formula; symmetry; case; functional; remark; result
hexagonal WRh3; P63/mmc; Fe_{Rh}, 1 in 18; DFT (r2SCAN); -; "N(E) within ~0.4 eV of EF 0.645 states/eV per atom; spin polarization near the Fermi level 1.08 %; net μ_spin per cell 2.14 μ_B; largest atomic spin magnetic moment 2.542 μ_B"
tetragonal SrY2Sn9; P4/mmm; -; hybrid DFT (HSE06); -; N(E) within ~0.4 eV of EF 0.413 states/eV per atom
Sc3AlO; Pm-3m; Ge substituting for Al, 1 in 8; optB88-vdW; -; N(E) within ~0.4 eV of EF 0.692 states/eV per atom
tetragonal LaSnSe; P4/nmm; neutral Sn_{La}, 24-atom cell; mBEEF; -; N(E) within ~0.4 eV of EF 0.425 states/eV per atom
tetragonal NbRh2Cu; P4/mmm; neutral V_{Cu}, 32-atom cell; DFT (PBEsol); -; N(E) within ~0.4 eV of EF 0.305 states/eV per atom
Bi₂AgIrO₈; P2/m, No. 10; neutral Ir antisite on the Bi site, 24 atoms per supercell; hybrid DFT (HSE06); -; N(E) within ~0.4 eV of EF 0.337 states/eV per atom
hexagonal YZnAl; P-62m; -; PBEsol+SOC; -; N(E) within ~0.4 eV of EF 0.476 states/eV per atom
cubic Ba2ScSnO6; Fm-3m; Hf_{Sn}, 1 in 4; hybrid DFT (HSE06); -; N(E) within ~0.4 eV of EF 0.579 states/eV per atom
tetragonal YbCr4Al8; I4/mmm; Co_{Cr}, 25% Co; DFT (PBEsol); doubtful; N(E) within ~0.4 eV of EF 1.369 states/eV per atom
tetragonal Nb4N5; I4/m; -; r2SCAN+SOC; -; N(E) within ~0.4 eV of EF 0.223 states/eV per atom
orthorhombic Ta5NbW6; Immm; -; DFT (PBEsol); -; N(E) within ~0.4 eV of EF 0.743 states/eV per atom
orthorhombic IrPb; Cmcm; -; r2SCAN-L; -; N(E) within ~0.4 eV of EF 0.579 states/eV per atom